Simulation summary

formula & method & zero-point contribution to the reaction enthalpy [kJ/mol] \\
\hline
vapor-phase conversion of Ru(CH₂CHCHCH₂)(CO)₂ into Ru(CH₂CHCHCH₂)(SiH₂Cl)Cl(CO)₂ via SiH₂Cl₂ oxidative addition & ωB97X-D3(BJ) & 5.0 \\